transition-state theory on r²SCAN+rVV10 run on amorphous Ta2O5 film surface with an areal OH density of 4.7/nm², MoO2Cl2 adsorbed on a full inhibitor layer of butylphosphonic acid (bound by BuPO3H2 + OH* → PC4H10O3* + H2O; 4.7 per nm²), A = 1.27 nm², P = 10 Pa (remark: not checked against measurements; one patch of a glass that a learned potential made; the slab has a lower form; with estimated vibrations) finished: log10 of the equilibrium fractional coverage by the intact molecule, ignoring reactions (400 °C) = -9.7
r²SCAN+rVV10//rev-vdW-DF2 run on reaction Ru(chd)(CO)3* + O* → Ru(chd)(CO)2* + CO2* on Ru(10-11), chd: 1,3-cyclohexadiene (remark: this method puts whole depositions too far uphill) finished: reaction energy (each species adsorbed separately) = 0.70 eV